Calculated properties

Compound	Symmetry	Method	Remark	Mixing enthalpy with respect to I4/mmm HfPt₂ and I4/mmm TaPt₂ [meV/atom]
Hf-Ta-Pt compound HfTaPt₄	Cmmm	r2SCAN meta-GGA	doubtful: the cell and its end members may not have kept one structure	-16.49